Computed values

compound & space group & system & method & remark & result \\
\hline
the reaction RuH2(PF3)4* → RuH(PF3)4* + H* on Ru(0001) precovered with 5.7 CO per nm² & - & 1.59 nm² cell & rev-vdW-DF2 & this method missed its lab check on clean surfaces' barriers & E_a,app (from the gas-phase reactant) -1.64 eV \\
OH-terminated α-quartz SiO2(0001) (geminal silanols, 9.7 OH/nm²) & - & etch step (*O)2SiF2 + HF(g) + MeOH(g) → (*O)SiF3 + *OH + CH3OH(g) (HF breaking the Si-O back bond, with MeOH as the proton's relay), 1.44 nm² cell & RPBE//r2SCAN+rVV10 & r2SCAN+rVV10 missed its lab check on barriers; a higher saddle may lie on the way; a lower path may exist & activation energy from the adsorbed state 2.21 eV; ΔE‡ measured from the separated reactants 1.46 eV; E_a,rev (from adsorbed products) 0.98 eV; overall energy barrier (largest increase from any state to a subsequent one, including desorption) 2.21 eV \\
reaction Rh(acac)(cod)* → Rh(CH3C(O)CHC(CH2)O)(cod)* + H* on Rh(100) & - & acac: acetylacetonate, cod: 1,5-cyclooctadiene & harmonic transition-state theory on rev-vdW-DF2 & this method missed its lab check on barriers; a bond is so stretched that an adsorbate may be little more than its pieces & 300 °C reverse rate constant per site at unit coverages, log10(k/s⁻¹) 4.3 \\
amorphous In-Ga-Zn oxide (In:Ga:Zn = 1:4:1) & - & O atom (bonded to 2 Ga and 1 Zn; 3.43 Å from the defect) at interstitial H (charge -1; as H on metal; nearest metals Zn at 1.7 Å, In at 1.8 Å, Ga at 2.8 Å, Ga at 2.9 Å and Ga at 3.4 Å) & DFT (r2SCAN) & not checked against measurements; a learned potential made the glass; usually not the lowest form at this charge; without the cell's charged background, about 0.2 eV higher per unit of positive charge; with the core hole its sign may differ & initial-state O 1s core-level binding energy shift relative to the O average in the defect-free film 0.03 eV; change in the atom's initial-state O 1s binding energy on introducing the defect -0.45 eV \\
am-Al2O3 with a surface OH concentration of 7.2 per nm² & - & In atom (in C2H6In; bonded to 2 C, and to 2 O of the surface) of the adsorbed product of the step O-H* + InMe3 → O-InMe2* + CH4, coverage 0.90 per nm² & r2SCAN ΔSCF on r2SCAN+rVV10 geometries & not checked against measurements; one small patch, and a learned potential made the glass; the surface is metastable, as it has a lower form; the product may have lower forms & In 3d5/2 binding energy shift relative to In bonded to 3 C in gas-phase trimethylindium -0.28 eV; In 3d5/2 initial-state shift vs. In bonded to 3 C in gas-phase InMe3 0.56 eV; screening part of the In 3d5/2 shift with respect to In bonded to 3 C in gaseous trimethylindium -0.84 eV \\
Si substituting for Ta at the (10-11) twin boundary in WC-type TaN & - & one solute atom per 0.90 nm² & RPBE & not checked against measurements & solute-induced change in the work of separation per solute atom in the Rice-Wang model, lowest-energy site on either fracture surface (negative = embrittling) -2.52 eV \\
TS3 for H2O-mediated Ge-Si bond rupture in Ge(SiH3)(OH)2-SiH3, a cluster representing SiGe, in aqueous solution & - & 4 further explicit waters, in pure water, associative path; at this point: H transfer & B3LYP-D4/C-PCM & - & Ge(central)–Si(leaving) bond length 4.252 Å; imaginary frequency magnitude 1057 cm⁻¹ \\
NbSi2 & P6222 & Rh migration by the vacancy mechanism, on Si's site, paired with a vacancy of Si & optB86b-vdW on r2SCAN geometries & the same calculation in r2SCAN missed its lab check & Q at fixed vacancy concentration 0.45 eV \\
adsorbate-free Al(111) surface & - & ordered monolayer of the phosphonic acid C11H26NO3P (R-PO(OH)2 → RPO3H* + ½ H2, R = 11-aminoundecyl) & BEEF-vdW on rev-vdW-DF2 geometries & this kind of calculation missed its lab check & most stable coverage by energy per molecule (among 3.63, 4.15 and 4.84) 3.63 molecules/nm² \\
a-GaZnO (Ga:Zn = 1:1) & - & Ga atom (bonded to 4 O; 3.27 Å from the defect) at an O vacancy (charge +2; the missing O was bonded to 4 Zn; nearest metals Zn at 2.3 Å, Zn at 2.5 Å, Zn at 2.7 Å, Zn at 2.7 Å and Ga at 3.3 Å) & DFT (r2SCAN) & not checked against measurements; a learned potential made the glass; without the cell's charged background, about 0.2 eV higher per unit of positive charge; with the core hole its sign may differ & initial-state Ga 1s core-level binding energy shift relative to the Ga average in the defect-free film -0.03 eV; change in the atom's initial-state Ga 1s binding energy on introducing the defect 0.26 eV \\
an extra In atom in amorphous La2Si2O7 & - & charge +1, mean over cells' lowest sites & DFT (r2SCAN) & this method missed its lab check; a learned potential made the glass & first-neighbour distance of the In atom 2.24 Å \\
aqueous-phase W–O bond scission by HF + H3O⁺ in the WO3 model cluster WO2(OH)-OWO2OH & - & 3 further explicit waters, etchant at 1 mol/L, its parts already together, a path on which the metal first binds the new group & PBE0-D3(BJ)/SMD//B3LYP-D4 & this method missed its lab check; no saddle was found, so a constrained structure stands in for it; includes the metal's uptake of water; the metal may hold too few waters; forms with a further bridge, which can be much lower, were left out & Gibbs free energy of TS2 (W–O bond cleavage) relative to the separated reactants at 25 °C 9.9 kJ mol⁻¹ \\
cubic indium phosphide InP & F-43m & In PKA, bonded to 4 P, 144-atom cell at 0 K, kicked along [-1 -0.72 0.65], 11° from pointing at a bonded neighbour, on a line that passes 0.5 Å from the P atom 2.5 Å ahead, one trajectory after a recoil of 17.2 eV & r2SCAN molecular dynamics & - & potential energy relative to the perfect crystal at 834.49 fs 10.60 eV \\
B2H6 adsorbed on aminated monoclinic HfO2(001), with 3.8 bridging NH2 and 3.8 bridging OH per nm² & - & coverage 0.95 per nm², intact & rev-vdW-DF2//r2SCAN+rVV10 & not checked against measurements; the surface is metastable, as it has a lower form & electronic adsorption energy ΔE_ads, exothermic negative -0.35 eV \\
gaseous Co(CO)(NO)(CNMe) & - & name: carbonyl(methyl isocyanide)(nitrosyl)cobalt & G0W0@ωB97X-D3(BJ)//ωB97X-D3(BJ) & not checked against measurements; spin-contaminated & vertical ionization energy from occupied level 1 (counted from the HOMO, degenerate levels as one) 7.2 eV; vertical ionization energy from occupied level 2 (counted from the HOMO, degenerate levels as one) 7.4 eV; vertical ionization energy from occupied level 3 (counted from the HOMO, degenerate levels as one) 7.5 eV; vertical ionization energy from occupied level 4 (counted from the HOMO, degenerate levels as one) 7.8 eV; vertical ionization energy from occupied level 5 (counted from the HOMO, degenerate levels as one) 8.2 eV; vertical ionization energy from occupied level 6 (counted from the HOMO, degenerate levels as one) 8.5 eV \\
bare Ir(111) slab & - & O atom (bonded to 3 Ir of the surface; one of 2 alike) of the adsorbed product of the step O2 → O* + O* (O2 dissociates at its O-O bond), coverage 0.98 per nm² & RPBE ΔSCF on r2SCAN+rVV10 geometries & not checked against measurements; the product may have lower forms & XPS chemical shift of O 1s vs. O bonded to 2 H in H2O(g) (adsorbate-free surface work function added) -4.31 eV \\
Ga7AlAs8 & F-43m & Ru on Al's site, an ordered alloy, with the pure elements as reservoirs & rev-vdW-DF2 with HSE06 band edges & not checked against measurements & formation energy with the Fermi level at midgap 2.59 eV; lowest-formation-energy charge state at midgap 1 e \\
product complex of the gas-phase protolysis Ru(C2H5)Cp(CO)2 + CH3SH → Ru(C2H5)(CH3S)(CO)2 + CpH & - & singlet & ωB97X-D3(BJ) & - & entropy with respect to the infinitely separated reactants (298 K, 1 bar) -175.9 J/(mol K); Hirshfeld charge of the first reactant fragment 0.20 e \\
a-InZnO (In:Zn = 1:2) & - & Zn atom (bonded to 4 O; 3.56 Å from the defect) at an O vacancy holding one H (charge -1; as H on metal; the missing O was bonded to 2 In and 2 Zn; nearest metals Zn at 1.9 Å, In at 2.1 Å, In at 2.3 Å, Zn at 2.7 Å and Zn at 3.2 Å) & LAK on r2SCAN geometries & such values missed their lab check; a learned potential made the glass; it may ionize in a larger cell; metals trap two of the electrons, and in HSE06 such forms are almost never as stable as charge +1 & zinc-67 quadrupolar coupling C_Q -15.2 MHz \\
pristine rutile GeO2(110) after substitution of 2 F for each of 8.4 O/nm² & - & 1.07 nm² cell & HSE06//r2SCAN+rVV10 & sensitive to the slab's thickness & change in the vacuum level from the unmodified surface, with potentials aligned deep in the slab 1.44 eV \\
wet chemical oxidation of the Si-Ge bond in SiGe (cluster model SiF3-Ge(SiH3)3) by aqueous H2O2 & - & 3 further explicit waters, etchant at 1 mol/L, multistep oxidation & ωB97M-V/SMD//B3LYP-D4 & this method missed its lab check; ωB97M-V's barriers for Ge and SiGe are far above those from measured etch rates & Gibbs free energy barrier at 25 °C (largest rise from the reactants or any preceding minimum) 56.6 kJ mol⁻¹; log10 of the Eyring rate constant per bond (s⁻¹) at 25 °C and 1 M etchant 2.9; Eyring log(k_2/M⁻¹ s⁻¹) per bond at 25 °C and infinite dilution 2.9 \\
wurtzite InN & P63mc & La on In's site, neutral, 1e20 defects/cm³, averaged over directions & PBEsol (partly with r2SCAN force constants) + T-matrix and Boltzmann transport & the same calculation in r2SCAN missed its lab check; the host's gap nearly or wholly closes in this functional & lattice thermal conductivity at room temperature with defect scattering from the mass difference only 103 W m-1 K-1; lattice thermal conductivity at room temperature with defect scattering from force-constant changes only 69.8 W m-1 K-1 \\
diffusion of the pair of substitutional S and a vacancy on Al sites along the (112)[1-10] symmetric tilt grain boundary in θ-CuAl2 & - & - & DFT (r2SCAN) & not checked against measurements; the defect's lowest form includes an antisite, and might come apart; a path might leave an antisite behind; a lower path may exist & migration energy barrier in the [1-10] direction 1.47 eV; migration energy barrier in the [11-1] direction 1.47 eV; minimum migration barrier over directions, relative to the bulk value 0.57 eV; migration barrier in the easiest direction minus the bulk's, plus the segregation energy -0.41 eV \\
cubic Ni-Al compound Ni3Al & Pm-3m & He at a vacancy trap on the Al sublattice, He next to 12 Ni & DFT (r2SCAN) & run without spin, though r2SCAN would give the crystal moments & smallest ħω of the three localized He modes in a rigid host lattice 49 meV; energy quantum of the second-highest of the three localised helium vibrations with the host held fixed 49 meV; energy of the highest of the three local vibrational modes of He in a frozen host lattice 49 meV \\